- CsLuInF7 (Amm2): GGA-PBEsol mean electron mass 0.59 electron masses
- pseudobrookite TiSc$_{2}$O$_{5}$: GGA-PBEsol mean electron mass 2.97 electron masses
- LuZnRbBr$_{6}$ (P312): HSE06 hybrid DFT mean electron mass 0.55 electron masses
- TiCa$_{6}$O$_{8}$ (Fm$\bar{3}$m): r2SCAN meta-GGA mean electron mass 1.61 electron masses
- PbThRb$_{2}$S$_{4}$ (P2/m): r2SCAN meta-GGA mean electron mass 0.88 electron masses
- K3SbTe3 (R3m): r2SCAN meta-GGA mean electron mass 0.64 electron masses
- KLiO2Pd (C2/m, #12): GGA-PBEsol mean electron mass 1.41 electron masses
- CaLi$_{2}$I$_{4}$ (Cmmm): GGA-PBEsol mean electron mass 0.65 electron masses
- Ca$_{2}$SrTeO$_{6}$ (R$\bar{3}$): optPBE-vdW mean electron mass 0.54 electron masses
- GaPO$_{2}$S$_{2}$ (P1): EV93 mean electron mass 0.97 electron masses
- TlLaSTe (R3m): r2SCAN meta-GGA (remark: doubtful) mean electron mass 0.98 electron masses
- Cd$_{3}$Mg$_{3}$Se$_{2}$Te$_{4}$ (P3m1): GLLB-SC mean electron mass 0.16 electron masses